Simulation summary

r2SCAN predicts that O_i in a-In-Ga-Zn-O (In:Ga:Zn = 2:1:3) (charge -1, with O bonded to Ga at 2.06 Å, Zn at 2.08 Å, In at 2.21 Å) (remark: a learned potential made the glass; a lower form of another sort isn't counted) has a Bader charge of that O of -0.96 e.